Simulation summary

Calculations on a copper-for-hafnium substitution in zircon-type hafnium orthosilicate (M_tot = 2 μ_B at q = -1, M_tot = 1 μ_B at q = -2) with DD-r2SCAN (remark: such values missed their lab check) yield a luminescence band width at 0 K for capture of an electron by the defect with charge -1 of 0.58 eV and an emission linewidth at 0 K for hole capture by the -2 charge state of 0.50 eV.
With hybrid DFT (HSE06), we obtain for a platinum-for-zirconium substitution in monoclinic zirconium dioxide [#14] (M_tot = 1 μ_B at q = +1, M_tot = 0 μ_B at q = 0) (remark: such values missed their lab check) a luminescence band width at 0 K for capture of an electron by the defect with charge +1 of 0.52 eV.